Calculated properties

Within DFT-r2SCAN, the titanium cobalt palladium silicide Ti2CoPd2Si4 in P-3m1 is found to have a ΔE_f of -0.44 eV per atom.
Within SevenNet-l3i5 (machine-learned potential), the La-Bi compound LaBi2 in P4/nmm (remark: doubtful: it relaxed to a cell whose proportions differ from the given one's by over 8%) is found to have a ΔE_f of -0.68 eV per atom.